compound, case, functional, result
bare Ru(0001), "reaction Ru(tmm)(CO)3 → Ru(tmm)(CO)2* + CO* (Ru(tmm)(CO)3 = tricarbonyl(trimethylenemethane)ruthenium) at a full inhibitor layer of 1,3-diisopropylimidazol-2-ylidene (bound by IiPr → C9H15N2* + ½ H2; 1.9 per nm²), less one molecule per cell,, 1.57 nm² cell", r²SCAN+rVV10, partial charge of the reacting C atom at the transition state from Bader analysis 0.61 e
clean Cu(110) surface, "reaction Ru(tmm)(CO)3 → C7H5O3Ru* + H* (by C-H scission; Ru(tmm)(CO)3 = tricarbonyl(trimethylenemethane)ruthenium), 1.08 nm² supercell", r²SCAN+rVV10, partial charge of the reacting C atom at the transition state from Bader analysis -0.34 e; partial charge of the reacting H atom at the transition state from Bader analysis -0.12 e